Computed values

Calculations on AsAlN2 (P3m1) (on the lattice of InAlN2) with RPBE yield a DOS near EF (about ±0.2 eV) of 0.251 states/eV per atom.
With GGA-PBEsol, we obtain for a 2D form of TiSSe a DOS near EF (about ±0.2 eV) of 0.211 states/eV per atom.
With GGA-PBE, we obtain for TiPt3Si3Ge (Pm) (+1% uniaxial strain along [010]) a DOS near EF (about ±0.2 eV) of 0.546 states/eV per atom, a ΔE vs. the undeformed cell of 0.497 meV atom⁻¹ and a tension-positive uniaxial stress of 1.096 GPa.
With r2SCAN+D3(BJ), we obtain for orthorhombic AuBa2SbS4 (#47) a DOS near EF (about ±0.2 eV) of 0.260 states/eV per atom.